- PdAgZnIn (F-43m): PET-OMat-S (machine-learned potential) shear modulus (Hill average) 15.70 GPa, Young's modulus (Hill average) 44.73 GPa, elastic constant C11 103.6 GPa, elastic constant C12 95.97 GPa, elastic constant C44 36.02 GPa, Poisson's ratio (Hill average) 0.424
- Ni4MnFe2 (Imm2, orthorhombic): PET-OMat-S (machine-learned potential) shear modulus (Hill average) 97.39 GPa, Young's modulus (Hill average) 237.1 GPa, Poisson's ratio (Hill average) 0.217, longitudinal speed of sound in a polycrystal 5.591 km/s, transverse speed of sound in a polycrystal 3.360 km/s, elastic Debye temperature 496.9 K
- WZn7 (Fm-3m): PET-OMAD-S (machine-learned potential) shear modulus (Hill average) 45.19 GPa, Young's modulus (Hill average) 120.0 GPa, elastic constant C11 156.8 GPa, elastic constant C12 95.27 GPa, elastic constant C44 58.46 GPa, Poisson's ratio (Hill average) 0.327
- Al4PtCo2 (R3m, rhombohedral), R3m ordered phase, 75% dissimilar pairs: PET-OMat-S (machine-learned potential) shear modulus (Hill average) 82.47 GPa, Young's modulus (Hill average) 208.4 GPa, highest zone-centre vibration of the computed cell 373.6 cm⁻¹, energy relative to the R-3m order with 100% unlike pairs -26.03 meV/atom, Poisson's ratio (Hill average) 0.264, longitudinal speed of sound in a polycrystal 5.975 km/s